Simulation summary

NaSi3As3 (Pbam, #55) by hybrid DFT (HSE06) -> theoretical bandgap 2.0 eV
LiBaN (P213, #198) by r2SCAN+rVV10 -> theoretical bandgap 2.5 eV
ordered In0.25Al0.75As (P-43m, #215) by DFT (r2SCAN) -> theoretical bandgap 1.9 eV
SiC (P63, #173) by hybrid DFT (HSE06) -> theoretical bandgap 3.4 eV [expt.: SiC (6H, P63mc): band gap 3.02 eV (298 K)]
ordered In0.75Al0.25N (Cm, #8) by DD-RSH-CAM with spin-orbit coupling -> theoretical bandgap 1.6 eV
ZnBeSi2N4 (Pc, #7) by hybrid DFT (HSE06) -> theoretical bandgap 5.8 eV
Ca2Zr7O16 (Cm) by DFT (r2SCAN) -> theoretical bandgap 4.5 eV
scrutinyite (PbO2) by hybrid DFT (HSE06) -> theoretical bandgap 0.2 eV [expt.: PbO2 (β, P42/mnm): optical gap 1.7 eV]
NbVTe2Cl6O2F8 (Pm, #6) by hybrid DFT (HSE06) -> theoretical bandgap 4.2 eV
Gd2Po2O7 (Fd-3m, #227) by DFT (r2SCAN) -> theoretical bandgap 1.7 eV
Ag3AsSe4 (Pmn21, #31) by hybrid DFT (HSE06) -> theoretical bandgap 0.9 eV
Li2CdTe2 (P3m1, #156) by hybrid DFT (HSE06) -> theoretical bandgap 1.9 eV